First-principles data

Calculations on monoclinic Ge2Se2Te2Ti [#12] with rev-vdW-DF2 (remark: doubtful: the cell's symmetry or starting geometry may have kept it from a lower structure) yield an average nearest-neighbor distance at the 6-coordinate Ti site of 2.698 Å. Calculations on Nb2TiSe6 [C2/m] with r2SCAN+D3(BJ) yield an average nearest-neighbor distance at the 6-coordinate Ti site of 2.550 Å. Calculations on monoclinic SSe5Sn2Ti [#8] with r2SCAN+D3(BJ) yield an average nearest-neighbor distance at the 6-coordinate Ti site of 2.556 Å. With GGA-PBEsol, we obtain for monoclinic C4TaTi2W [#12] an average nearest-neighbor distance at the 6-coordinate Ti site of 2.161 Å.